compound; symmetry; case; measured; functional; result
As₃P(101̄1) surface; R3̄m; 5.4-Å-thick slab; -; DFT-PBEsol; γ_surf 0.3 J m-2
FeNi2C; Cc; -; -; PET-OMat-S (machine-learned potential); incompressibility 199 GPa
CoCuSn₂; P3̄m1; -; -; DFT-PBEsol; volume per atom 17 Å^3/atom
chalcopyrite AgGaS₂; -; -; a = 5.758, c = 10.306 Å (chalcopyrite), density 4.58 g/cm³; DFT-r2SCAN; "unit-cell parameter a 5.756 Å; lattice constant c 10.39 Å; density ρ 4.663 g cm⁻³; average nearest-neighbor distance ⟨d_NN⟩ 2.354 Å; smallest interatomic separation 2.287 Å"